GGA-PBEsol gives a (10-11)-oriented surface of Pt-Pd compound Pt3Pd2 (space group R-3m, No. 166) (7.1 Å film) a density of states within about 0.2 eV of the Fermi level of 1.814 states/eV per atom.

GGA-PBEsol predicts that the scandium aluminum indium nitride Sc3AlIn2N6 (space group Pmm2, No. 25) has a mean distance from Al to its 6 nearest neighbours of 2.181 Å.

r²SCAN gives BaPbAlTaO6 (space group F-43m, No. 216) a calculated band gap of 3.9 eV.

GGA-PBE gives the (001) surface of beta-FeB (space group Pnma) (4.0 Å film) a mean distance to the nearest neighbour of 1.871 Å, a distance between the film's outermost nuclei of 2.856 Å and a shortest distance between two atoms of 1.674 Å.